First-principles data

According to LAK on r²SCAN geometries, an O atom (bonded to 1 In and 2 Zn; 3.79 Å from the defect) at interstitial H (charge +1; as a hydroxyl; nearest metals In at 2.5 Å, Ga at 2.5 Å, Zn at 2.5 Å, In at 2.5 Å and In at 3.0 Å) in InGaZnO4 in the amorphous state (remark: such values missed their lab check; a learned potential made the glass) has a quadrupole coupling C_Q of ¹⁷O of 5.40 MHz.